First-principles data

Task: estimate the HSE06+D3 result for C$_{18}$H$_{10}$Cl$_{2}$Sb$_{2}$ (P2$_{1}$/c, #14).
Answer: average distance from the Sb site to its first coordination shell 1.732 Å

Task: estimate the r2SCAN result for HfZr2PdNi3Sb4 (Pm).
Answer: average distance from the Sb site to its first coordination shell 2.811 Å

Task: estimate the PBEsol result for In$_{2}$AlSb$_{3}$ (indium aluminum antimonide) (Cm, #8).
Answer: average distance from the Sb site to its first coordination shell 2.767 Å

Q: What does r2SCAN give for CaSb4 (P21/c)?
A: The average distance from the Sb site to its first coordination shell is 2.836 Å.